## non-crystalline InGaZnO4, 12 non-hydroxyl O atoms (those within 4 Å of the defect) at interstitial H (charge -1; as a hydroxyl; nearest metals Ga at 2.7 Å, In at 2.8 Å, In at 2.8 Å, Zn at 2.9 Å and In at 2.9 Å)
r2SCAN results
remark: not checked against measurements; a learned potential made the glass; it may ionize in a larger cell; metals trap two of the electrons, and in HSE06 such forms are almost never as stable as charge +1; without the cell's charged background, about 0.2 eV higher per unit of positive charge
mean initial-state ΔE_B(O 1s) relative to the same atoms with no defect: -0.13 eV